Computed values

At the MACE-MPA-0 (machine-learned potential) level, MnCo$_{2}$Fe$_{8}$ (space group No. 12) (remark: without LO-TO splitting) shows a highest phonon wavenumber at q = 0 (without LO–TO splitting) of 274 cm-1.
According to DFT-LDA, Mg2ScN (space group R-3m) (remark: without LO-TO splitting) has a highest phonon wavenumber at q = 0 (without LO–TO splitting) of 516 cm-1.
At the rVV10 level, HfMo$_{2}$Se$_{2}$Te$_{4}$ (space group No. 156) (remark: without LO-TO splitting) shows a highest phonon wavenumber at q = 0 (without LO–TO splitting) of 265 cm-1.
At the PET-OMAD-S (machine-learned potential) level, TaIrCu4 (space group F-43m) (remark: without LO-TO splitting) shows a highest phonon wavenumber at q = 0 (without LO–TO splitting) of 406 cm-1.